reaction Mo2N(s) + MoO2Cl2(g) → MoCl2(s) + MoO2(s) + MoN(s)
functional: RPBE//rev-vdW-DF2
remark: this method missed its lab check, putting depositions too far uphill
E_elec(products) − E_elec(reactants): -0.62 eV
thermodynamic driving force as ΔG of reaction at 200 °C, each gas at 1 bar: 0.64 eV
thermodynamic driving force as ΔG of reaction at 300 °C, each gas at 1 bar: 0.89 eV
thermodynamic driving force as ΔG of reaction at 400 °C, each gas at 1 bar: 1.13 eV

amorphous SiO2 of ordinary density, built by bond switching, one Xe atom
functional: transition-state theory on rev-vdW-DF2 on r2SCAN+rVV10 geometries
remark: not checked against measurements; the glass is a bond-switching model; uncertain by an order of magnitude or more; a real film may be far more permeable
base-10 logarithm of the dilute-gas permeability P in mol/(m s Pa) at 25 °C, median across 5 cells: -56.7
base-10 logarithm of the dilute-gas permeability P in mol/(m s Pa) at 200 °C, median across 5 cells: -41.1
base-10 logarithm of the dilute-gas permeability P in mol/(m s Pa) at 400 °C, median across 5 cells: -33.2
base-10 logarithm of the dilute-gas permeability P in mol/(m s Pa) at 900 °C, median across 5 cells: -25.2

clean GaAs(110), reaction PH3(g) → PH2* + H* (dissociative adsorption; PH2 goes to the In atom and H to the As atom) at two bonded surface atoms (bare In and bare As), 1.35 nm² cell
functional: rev-vdW-DF2//r2SCAN+rVV10
remark: r2SCAN+rVV10 missed its lab check on barriers
transition-state energy relative to the separated reactants: 0.83 eV
ΔE‡_rev: 1.17 eV

vacancy on a Mo site near the interface of amorphous HfO2 on monolayer MoS2, 3.1 Å into monolayer MoS2 from interface 2, site bonded to 6 S
functional: HSE06+D3(BJ)
remark: one site in one model; the carrier is trapped on other atoms nearby; not converged with the cell's size; this method missed its lab check; includes rebonding
mass-weighted structural difference between the equilibrium geometries in charge states +1 and -1: 13.9 amu^½ Å

hydroxylated α-Al2O3(0001) (15.3 bridging OH/nm²), Hf atom (in a molecule with no bond to the surface; bonded to O and 11 C) of intact adsorbed Hf(MeCp)2Me(OMe), coverage 0.73 × 10¹⁴ cm⁻²
functional: r2SCAN ΔSCF on r2SCAN+rVV10 geometries
remark: not checked against measurements; less sure for a transition metal in a compound
core-level Hf 4f7/2 binding-energy shift (relative to Hf bonded to O and 11 C in gaseous Hf(MeCp)2Me(OMe)): -0.62 eV
initial-state part of the Hf 4f7/2 shift (relative to Hf bonded to O and 11 C in gaseous Hf(MeCp)2Me(OMe)): 0.03 eV
final-state (screening) part of the Hf 4f7/2 shift (relative to Hf bonded to O and 11 C in gaseous Hf(MeCp)2Me(OMe)): -0.65 eV

(10-10) surface of AlN with one NH2 group bonded to each outermost aluminum and one hydrogen atom to each outermost nitrogen, band of the symmetric Hf-N stretch of NH2 bonded to Hf (one mode per cell) at the reacting site after the step N-H* + N-Hf(NH2)3* → (N)2Hf(NH2)2* + NH3 (earlier: HfCl4 binds at N-H and loses Cl as HCl, then NH3 replaces the grafted group's Cl with NH2, releasing HCl (three times)), slab model with a cell area of 0.9 nm²
functional: r2SCAN+rVV10
remark: the product may have lower forms
average length of the stretching bonds: 2.066 Å
Cartesian spring constant between the bonded atoms along the internuclear axis: 15.4 eV/Å²

NbSi2 [P6222], free-standing 0.59 nm diameter [2-1-10] nanowire, 9 atoms per repeat, as Nb3Si6, 300 K, current along the wire
functional: PBEsol on rescaled r2SCAN geometries
remark: not checked against measurements; partly reconstructed from the ideal cut; functionals differ widely on its moments
ballistic quantum conductance at ΔE_F = -0.2 eV: 1.33 G₀
ballistic quantum conductance at ΔE_F = -0.1 eV: 1.98 G₀
ballistic quantum conductance at ΔE_F = +0.1 eV: 2.05 G₀
ballistic quantum conductance at ΔE_F = +0.2 eV: 1.07 G₀

dissociation of adsorbed CH3CH(CH3)O into adsorbed CH3C(CH3)O and H on Pt(111)
functional: harmonic transition-state theory on optB88-vdW//rev-vdW-DF2
remark: the same calculation in rev-vdW-DF2 missed its lab check on barriers
log10(k_1/s⁻¹), forward step, T = 200 °C: 12.3
log10(k_1/s⁻¹), forward step, T = 300 °C: 12.5
log10(k_1/s⁻¹), forward step, T = 400 °C: 12.6
log10(k_rev/s⁻¹) at 300 °C, per site at unit coverages: 5.8

near-interface Ge dangling bond backed by three Ge, GeO2 on Ge(001), 1.5 Å into the Ge from interface 2, total charge -1, reaction: Ge-H → H in one of that atom's back bonds
functional: HISS
remark: one path at one site in one model; not checked against measurements
energy of the transition state relative to the neutral passivated site alone and an electron at the conduction edge of Ge: 1.44 eV
energy of the final state relative to the neutral passivated site alone and an electron at the conduction edge of Ge: 1.15 eV

interstitial B near the interface of amorphous SiO2 on amorphous InGaZnO4, 0.6 Å into the amorphous SiO2 from interface 2, bonded to 3 O at charge +3, bonded to 3 O at charge +1
functional: HISS
remark: one site in one model; includes a wider rearrangement of the stack; the defect moves or rebonds away from this site; not converged with the cell's size; an unsure charge correction; the same calculation in HSE06 missed its lab check
effective correlation energy U for defect charge q = +2: -3.08 eV

sphalerite (zinc sulfide), antisite sulfur on the zinc sublattice (S_Zn), net magnetization 1 μB (q = +1), 0 μB (q = 0)
functional: HSE06
generalised configuration coordinate offset ΔQ between the +1 and 0 charge states: 4.22 amu^½ Å
peak atomic displacement for the +1/0 charge-state pair: 0.59 Å

Zr in place of one Ru atom 4.4 Å below the Ru(10-11) surface
functional: rev-vdW-DF2
Zr height above the topmost atoms of the clean surface: -4.33 Å
shift of Zr from its lattice site: 0.04 Å
nearest-neighbor Zr–Ru distance: 2.70 Å
q_Bader(Zr): 1.42 e
largest host-lattice atomic displacement u_max: 0.12 Å